With GGA-PBEsol, we obtain for RhCu [P3m1, No. 156] a calculated bandgap energy of 0.00 eV.
Calculations on LiRuAl<sub>2</sub> [Fm-3m, No. 225] with GGA-PBEsol yield a stiffness matrix element C44 of 106.7 GPa, a Poisson's ratio (Voigt–Reuss–Hill average) of 0.287, a longitudinal wave speed c<sub>L</sub> in a polycrystal of 6.587 km s⁻¹, a speed of sound (shear waves, polycrystal) of 3.598 km s⁻¹ and an elastic Debye temperature θ<sub>D</sub> of 503.4 K.
Calculations on Mo<sub>3</sub>Ag [Pm-3m, No. 221] with r2SCAN meta-GGA yield a lowest Γ-point phonon frequency excluding acoustic modes (imaginary reported as negative) of 157.6 cm^-1, an electron-phonon mass enhancement parameter λ of 0.491 and a mean free path l<sub>e</sub> of conduction electrons at 300 K of 7.016 nm.
With mBJ, we obtain for cubic LiI a calculated E<sub>g</sub> (direct) of 5.775 eV. Measurements on it find a band gap of 6.1 eV (rock salt, mostly low-temperature values).
With DFT-LDA, we obtain for TiTaC<sub>2</sub> [R-3m, No. 166] a calculated bandgap energy of 0.00 eV.
Calculations on GaAl<sub>2</sub>PSb<sub>2</sub> [Cm, No. 8] with GGA-PBEsol yield a volume of 25.8 Å^3/atom.
With r2SCAN meta-GGA, we obtain for ZrVC<sub>2</sub> [P4/mmm, No. 123] a bulk modulus B of 251 GPa.
With GW (G0W0@PBEsol), we obtain for zinc-blende InP [F-43m] (-0.75% biaxial strain in the (111) plane) a calculated E<sub>g</sub> (direct) of 1.199 eV. In the lab, unstrained InP (cubic (-43m), F-43m) shows a band gap of 1.35 eV.